DFT results

Calculations on Hf2N2S [Immm] with r²SCAN yield a total magnetic moment per atom of 0.00 μB per atom. With r²SCAN, we obtain for inverse perovskite Ba3PbO an E_form of -1.61 eV/atom. With linear response in PBEsol, we obtain for Ca2Pt [Fm-3m] an electron-phonon interaction constant λ of 0.08. Calculations on Ca2GaSn [Amm2] with r²SCAN yield an average volume per atom of 28.3 Å3/atom. With the Bethe-Salpeter equation (on r²SCAN's bands), we obtain for wurtzite LiCl (gap: G0W0) a BSE binding energy of the lowest singlet exciton of 1.242 eV, an energy offset ΔE of the lowest optically bright exciton from the lowest singlet state of 0.000 meV, a total oscillator strength per unit volume of the lowest-energy bright exciton of 6.40 per nm³ and a singlet–triplet energy gap ΔEST of 173.2 meV. With optB86b-vdW, we obtain for LiHf2N3 [C2/m] a total magnetic moment per atom of 0.00 μB per atom. With HSE06, we obtain for NaTi2Ni3Sb3 [Imm2] a calculated E_gap of 0.65 eV. Calculations on LuBi2ReO8 [P1] with r²SCAN yield a total magnetic moment per atom of 0.00 μB per atom. With HSE06, we obtain for CaCd(SeCN)4 [C2] a calculated E_gap of 3.51 eV. Calculations on Li2BeSiTe4 [Pc] with r²SCAN yield an average volume per atom of 27.7 Å3/atom. With isotropic Eliashberg theory in PBEsol, we obtain for Sc2GeB2 [P-6m2] a superconducting Tc within the isotropic approximation to Eliashberg theory of 4.1 K. Calculations on RuO3 [R-3c] with r²SCAN (remark: the magnetic order is undecided) yield a total magnetic moment per atom of 0.00 μB per atom. With r²SCAN, we obtain for Zn3V2O8 [Cmce] an E_form of -2.15 eV/atom. With r²SCAN, we obtain for LaHfP2 [R-3m] a ρ_calc of 7.14 g cm⁻³, an energy relative to competing phases of 26 meV/atom, a cohesive energy Ec of 5.87 eV/atom and a DOS(EF) of 0.36 per eV per atom. Calculations on La4BiO4(SO4)(OH)S2 [Pc] with r²SCAN yield an E_form of -2.61 eV/atom. With PBEsol, we obtain for Hf2SiAsTe2 [P-4m2] a phonon-limited electrical resistivity at 300 K in the lowest-resistivity direction of 11.18 micro-ohm cm, a ratio of the resistivity along the least conductive direction to that along the most conductive of 10.11, an electron-phonon resistivity at 77 K in the Ziman approximation of 2.25 micro-ohm cm, a temperature coefficient of resistivity (TCR) due to electron-phonon scattering at 300 K of 0.378 % per K, a Drude relaxation time at 300 K of 20.9 fs and a DFT-PBEsol intraband plasma frequency of 3.82 eV. With optB86b-vdW, we obtain for Na4Bi2Te [I4/mmm] an average volume per atom of 29.8 Å3/atom. Calculations on ZnIn2P2O7 [P-421m] with r²SCAN yield a ρ_calc of 3.70 g cm⁻³, an energy relative to competing phases of 94 meV/atom and a cohesive energy Ec of 4.66 eV/atom. With r²SCAN, we obtain for ThVB4 [Cmmm] a maximum atomic magnetic moment μ_max of 0.99 μB, a saturation magnetization of 0.00 T, an abs(P(EF)) of 0.0 % and an E(lowest non-FM order) − E(FM) of -57.8 meV per magnetic atom. Calculations on Ca3PbN [Pnma] with r²SCAN+rVV10 yield an average volume per atom of 24.3 Å3/atom. Calculations on H2O [Cmc21] with a switching path (energies and Berry phases in r²SCAN+rVV10) yield an intrinsic coercive field of 107.1 MV/cm. With HSE06, we obtain for mullite-type Bi2Al4O9 a calculated lowest direct bandgap of 4.09 eV and a bandgap calculated with spin–orbit coupling (SOC) of 3.92 eV. With r²SCAN, we obtain for NaLiZnCl4 [Pna21] a high-frequency relative permittivity of 2.49. Calculations on MoH2 [P63mc] with PBEsol, fully quasi-harmonic yield an average linear CTE at 300 K from full quasi-harmonic PBEsol calculations of 5.5 ppm/°C.